Calculated properties

* an adlayer of NH on Rh(211), 1.07 nm² cell: RPBE//rev-vdW-DF2 integral formation energy per adsorbate at 0.9 nm⁻², NH3(g)/H2(g) references 0.25 eV, integral formation energy per adsorbate at 3.7 nm⁻², NH3(g)/H2(g) references 0.35 eV, integral formation energy per adsorbate at 5.6 nm⁻², NH3(g)/H2(g) references 0.45 eV, integral formation energy per adsorbate at 7.5 nm⁻², NH3(g)/H2(g) references 0.61 eV, integral formation energy per adsorbate at 9.4 nm⁻², NH3(g)/H2(g) references 0.72 eV, integral formation energy per adsorbate at 11.2 nm⁻², NH3(g)/H2(g) references 0.88 eV
* adlayer of CH on the Si termination of CoSi2(111), surface cell area 1.12 nm²: RPBE//rev-vdW-DF2 (remark: not checked against measurements; the surface itself rearranges; lies above a mixture of thinner and denser layers in rev-vdW-DF2) integral formation energy per adsorbate at 3.6 nm⁻², CH4(g)/H2(g) references 2.05 eV, integral formation energy per adsorbate at 5.4 nm⁻², CH4(g)/H2(g) references 1.93 eV
* adsorbed layer of oxygen atoms on the Si termination of TiSi(210) (lattice constants a > c > b), surface cell area 0.97 nm²: RPBE//rev-vdW-DF2 (remark: not checked against measurements; the surface itself rearranges; at best metastable in rev-vdW-DF2; lies above a mixture of thinner and denser layers in rev-vdW-DF2; may be far too high, as forms that rebuild the surface were set aside) mean energy of formation per adsorbate from O2(g) at 17.4 per nm² -3.14 eV
* adlayer of Cp on Ni/Si-terminated NiSi(010) (axes b < a < c), surface cell area 1.73 nm²: RPBE//rev-vdW-DF2 (remark: not checked against measurements) integral formation energy per adsorbate at 0.6 nm⁻², CH4(g)/H2(g) references 5.56 eV, integral formation energy per adsorbate at 1.2 nm⁻², CH4(g)/H2(g) references 5.88 eV, integral formation energy per adsorbate at 1.7 nm⁻², CH4(g)/H2(g) references 5.97 eV, integral formation energy per adsorbate at 2.3 nm⁻², CH4(g)/H2(g) references 6.14 eV, integral formation energy per adsorbate at 2.9 nm⁻², CH4(g)/H2(g) references 6.48 eV, integral formation energy per adsorbate at 3.5 nm⁻², CH4(g)/H2(g) references 6.84 eV
* an adlayer of atomic F on Ru(0001), 1.02 nm² cell: RPBE//rev-vdW-DF2 mean energy of formation per adsorbate from F2(g) at 1.0 per nm² -2.75 eV, mean energy of formation per adsorbate from F2(g) at 3.9 per nm² -2.75 eV, mean energy of formation per adsorbate from F2(g) at 5.9 per nm² -2.75 eV, mean energy of formation per adsorbate from F2(g) at 7.9 per nm² -2.73 eV, mean energy of formation per adsorbate from F2(g) at 9.8 per nm² -2.63 eV, mean energy of formation per adsorbate from F2(g) at 11.8 per nm² -2.54 eV
* H/β-Mo2N(001) (atomic adlayer, Mo/N-terminated substrate), surface cell area 1.08 nm²: r2SCAN+rVV10//rev-vdW-DF2 (remark: not checked against measurements; at best metastable in rev-vdW-DF2) mean energy of formation per adsorbate from H2(g) at 16.7 per nm² -0.24 eV, mean energy of formation per adsorbate from H2(g) at 20.4 per nm² -0.17 eV, mean energy of formation per adsorbate from H2(g) at 22.2 per nm² -0.12 eV, mean energy of formation per adsorbate from H2(g) at 23.1 per nm² -0.09 eV
* adsorbed SiH on the (321) surface of molybdenum, surface cell area 1.11 nm²: RPBE//rev-vdW-DF2 integral formation energy per adsorbate at 0.9 nm⁻², SiH4(g)/H2(g) references -1.49 eV, integral formation energy per adsorbate at 3.6 nm⁻², SiH4(g)/H2(g) references -1.46 eV, integral formation energy per adsorbate at 5.4 nm⁻², SiH4(g)/H2(g) references -1.35 eV, integral formation energy per adsorbate at 7.2 nm⁻², SiH4(g)/H2(g) references -1.25 eV, integral formation energy per adsorbate at 9.0 nm⁻², SiH4(g)/H2(g) references -1.16 eV, integral formation energy per adsorbate at 10.8 nm⁻², SiH4(g)/H2(g) references -1.12 eV
* an adlayer of atomic Si on Si-terminated Mo5Si3(110), 1.01 nm² cell: RPBE//rev-vdW-DF2 (remark: not checked against measurements) integral formation energy per adsorbate at 17.9 nm⁻², SiH4(g)/H2(g) references 0.15 eV
* adsorbed layer of F atoms on Al/Rh-terminated RhAl(110), surface cell area 1.01 nm²: rev-vdW-DF2 (remark: not checked against measurements; the surface itself rearranges; may be far too high, as forms that rebuild the surface were set aside) mean energy of formation per adsorbate from F2(g) at 11.9 per nm² -3.54 eV
* adlayer of Cp on Si-terminated tetragonal WSi2(112), surface cell area 1.24 nm²: r2SCAN+rVV10//rev-vdW-DF2 (remark: not checked against measurements; the surface itself rearranges; a forced packing, past saturation) integral formation energy per adsorbate at 5.6 nm⁻², CH4(g)/H2(g) references 6.53 eV, integral formation energy per adsorbate at 6.4 nm⁻², CH4(g)/H2(g) references 7.06 eV
* an adlayer of CN on Al/Sc-terminated Al3Sc(111), 1.16 nm² cell: optB88-vdW//rev-vdW-DF2 (remark: not checked against measurements; the surface itself rearranges; may be far too high, as forms that rebuild the surface were set aside) mean energy of formation per adspecies at a surface density of 6.9 nm⁻², relative to CH4(g), NH3(g) and H2(g) 1.90 eV, mean energy of formation per adspecies at a surface density of 7.7 nm⁻², relative to CH4(g), NH3(g) and H2(g) 1.95 eV, mean energy of formation per adspecies at a surface density of 8.6 nm⁻², relative to CH4(g), NH3(g) and H2(g) 2.04 eV
* adsorbed CH3O layer on Si-terminated h-MoSi2(10-11), surface cell area 1.07 nm²: RPBE//rev-vdW-DF2 (remark: not checked against measurements; the surface itself rearranges) mean energy of formation per adspecies at a surface density of 5.6 nm⁻², relative to CH4(g), H2O(g) and H2(g) 0.76 eV, mean energy of formation per adspecies at a surface density of 6.6 nm⁻², relative to CH4(g), H2O(g) and H2(g) 0.87 eV, mean energy of formation per adspecies at a surface density of 8.4 nm⁻², relative to CH4(g), H2O(g) and H2(g) 0.97 eV
* surface-bound SiF on the mixed Ru/Si-terminated (110) plane of RuSi with the CsCl crystal structure, surface cell area 0.97 nm²: RPBE//rev-vdW-DF2 (remark: not checked against measurements; the surface itself rearranges; at best metastable in rev-vdW-DF2) mean energy of formation per adspecies at a surface density of 14.4 nm⁻², relative to HF(g), SiH4(g) and H2(g) -0.53 eV
* adsorbed layer of O atoms on Al/Ir-terminated IrAl(110), surface cell area 1.02 nm²: rev-vdW-DF2 (remark: not checked against measurements; the surface itself rearranges) mean energy of formation per adsorbate from O2(g) at 8.8 per nm² -2.93 eV, mean energy of formation per adsorbate from O2(g) at 9.8 per nm² -2.87 eV, mean energy of formation per adsorbate from O2(g) at 11.7 per nm² -2.76 eV, mean energy of formation per adsorbate from O2(g) at 13.7 per nm² -2.65 eV, mean energy of formation per adsorbate from O2(g) at 15.6 per nm² -2.55 eV
* adsorbed layer of F atoms on Si/Ti-terminated Ti5Si3(0001), surface cell area 1.44 nm²: r2SCAN+rVV10//rev-vdW-DF2 (remark: not checked against measurements; lies above a mixture of thinner and denser layers in rev-vdW-DF2; run without spin, with rev-vdW-DF2's change with spin added; the program warned about an electronic state) mean energy of formation per adsorbate from F2(g) at 10.4 per nm² -4.31 eV
* atomic N overlayer on the mixed Sc/Si termination of ScSi(010) (axis convention c < a < b), surface cell area 1.16 nm²: optB88-vdW//rev-vdW-DF2 (remark: not checked against measurements; the surface itself rearranges) mean energy of formation per adsorbate from N2(g) at 14.6 per nm² -1.52 eV, mean energy of formation per adsorbate from N2(g) at 15.5 per nm² -1.48 eV
* an adlayer of N(CH3)2 on Si-terminated C49-TiSi2(021) (axes a < c < b), 1.36 nm² cell: RPBE//rev-vdW-DF2 (remark: not checked against measurements; the surface itself rearranges; may be far too high, as forms that rebuild the surface were set aside) mean energy of formation per adspecies at a surface density of 6.6 nm⁻², relative to CH4(g), NH3(g) and H2(g) 3.40 eV, mean energy of formation per adspecies at a surface density of 7.4 nm⁻², relative to CH4(g), NH3(g) and H2(g) 3.81 eV
* CH3C-covered Si-terminated IrSi(011) (cell axes b < a < c), surface cell area 1.57 nm²: optB88-vdW//rev-vdW-DF2 (remark: not checked against measurements; the surface itself rearranges; lies above a mixture of thinner and denser layers in rev-vdW-DF2) integral formation energy per adsorbate at 8.3 nm⁻², CH4(g)/H2(g) references 2.45 eV
* overlayer of OH species on the ZrSi2(021) slab terminated by Si atoms (bulk axes c < a < b), surface cell area 0.92 nm²: rev-vdW-DF2 (remark: not checked against measurements; the surface itself rearranges; at best metastable in rev-vdW-DF2) integral formation energy per adsorbate at 13.1 nm⁻², H2O(g)/H2(g) references -1.20 eV
* an adlayer of CN on Co/Si-terminated CoSi(100), 1.17 nm² cell: rev-vdW-DF2 (remark: not checked against measurements) mean energy of formation per adspecies at a surface density of 0.9 nm⁻², relative to CH4(g), NH3(g) and H2(g) 2.28 eV, mean energy of formation per adspecies at a surface density of 5.1 nm⁻², relative to CH4(g), NH3(g) and H2(g) 2.41 eV, mean energy of formation per adspecies at a surface density of 6.8 nm⁻², relative to CH4(g), NH3(g) and H2(g) 2.45 eV
* adsorbed F atoms on the Ni-terminated δ-Ni2Si(100) facet (b < a < c setting), surface cell area 1.05 nm²: optB88-vdW//rev-vdW-DF2 (remark: not checked against measurements) mean energy of formation per adsorbate from F2(g) at 1.0 per nm² -3.60 eV, mean energy of formation per adsorbate from F2(g) at 3.8 per nm² -3.55 eV
* adlayer of SiF on the Si termination of NbSi2(10-12), surface cell area 1.53 nm²: rev-vdW-DF2 (remark: not checked against measurements) mean energy of formation per adspecies at a surface density of 0.7 nm⁻², relative to HF(g), SiH4(g) and H2(g) -1.89 eV, mean energy of formation per adspecies at a surface density of 2.0 nm⁻², relative to HF(g), SiH4(g) and H2(g) -1.92 eV, mean energy of formation per adspecies at a surface density of 3.9 nm⁻², relative to HF(g), SiH4(g) and H2(g) -1.86 eV, mean energy of formation per adspecies at a surface density of 7.8 nm⁻², relative to HF(g), SiH4(g) and H2(g) -1.61 eV, mean energy of formation per adspecies at a surface density of 9.8 nm⁻², relative to HF(g), SiH4(g) and H2(g) -1.44 eV
* adlayer of NH2 on the Si termination of TaSi2(10-12), surface cell area 1.53 nm²: rev-vdW-DF2 (remark: not checked against measurements; the surface itself rearranges) integral formation energy per adsorbate at 5.9 nm⁻², NH3(g)/H2(g) references -0.88 eV, integral formation energy per adsorbate at 7.9 nm⁻², NH3(g)/H2(g) references -0.83 eV, integral formation energy per adsorbate at 9.8 nm⁻², NH3(g)/H2(g) references -0.66 eV, integral formation energy per adsorbate at 11.8 nm⁻², NH3(g)/H2(g) references -0.55 eV, integral formation energy per adsorbate at 15.7 nm⁻², NH3(g)/H2(g) references -0.30 eV
* an adlayer of PtCp on Si-terminated PtSi(011) (axes b < a < c), 1.58 nm² cell: RPBE//rev-vdW-DF2 (remark: not checked against measurements) average formation energy per adsorbate with respect to solid Pt, CH4 gas and H2 gas, 0.6 adsorbates/nm² 5.93 eV, average formation energy per adsorbate with respect to solid Pt, CH4 gas and H2 gas, 1.9 adsorbates/nm² 6.20 eV, average formation energy per adsorbate with respect to solid Pt, CH4 gas and H2 gas, 2.5 adsorbates/nm² 6.26 eV, average formation energy per adsorbate with respect to solid Pt, CH4 gas and H2 gas, 3.2 adsorbates/nm² 6.31 eV, average formation energy per adsorbate with respect to solid Pt, CH4 gas and H2 gas, 5.1 adsorbates/nm² 7.07 eV